First-principles data

[Boltzmann equation in PET-MAD, on a structure that the potential relaxed and DFT didn't] trigonal AlGe₂NaO₆ (#162), temperature: 300: fractional contribution of the wave-like channel to κph at T = 300 K from the BTE using a machine-learning potential (MLP) = 5.12 %, four-phonon scattering rate normalized to the total rate for heat-carrying phonons at 300 K (BTE with MLP force constants) = 7.6 %, MLIP-BTE mean free path Λ50 at 50% thermal conductivity accumulation at 300 K = 11.3 nm, κL along a at 300 K (MLIP, BTE) = 9.40 W/mK, lattice thermal conductivity κb at 300 K from BTE calculations with an ML potential = 9.40 W/mK, lattice contribution to the c-axis thermal conductivity at 300 K from Boltzmann transport theory with a machine learning potential (MLP) = 1.73 W/mK